[RPBE] PdNiSi2, (010) film, about 11 Å thick (on the ordered crystal's own axes), with Sn for the outermost Si: DOS within ~0.2 eV of EF = 0.426 states/eV per atom
[LDA] Al2GaInSeTe3 (space group No. 71): DOS within ~0.2 eV of EF = 0.397 states/eV per atom
[PBEsol] C3Ge3Si2 (11-20) (space group No. 156), 8.2 Å film: DOS within ~0.2 eV of EF = 0.274 states/eV per atom
[PBE] HfN2Ti (0 0 1) (space group No. 59), 12.5 Å film: DOS within ~0.2 eV of EF = 0.540 states/eV per atom
[PBEsol] CrFeV2 (1 1 0) (space group No. 123), 4.0 Å film (remark: doubtful): DOS within ~0.2 eV of EF = 1.487 states/eV per atom
[PBE] HfN3Zr2 (1 1 0) (space group No. 139), 9.2 Å film: DOS within ~0.2 eV of EF = 0.402 states/eV per atom
[PBE] Mo, (111)-oriented film, about 10 Å thick: DOS within ~0.2 eV of EF = 0.740 states/eV per atom
[PBEsol] Pt2Ni3Cu, (001) film, about 12 Å thick ({101} on the underlying tetragonal axes), with Ir for the outermost Ni: DOS within ~0.2 eV of EF = 1.445 states/eV per atom, spin polarisation near the Fermi level = -14.95 %, highest spin magnetic moment among all atomic sites = 0.424 μB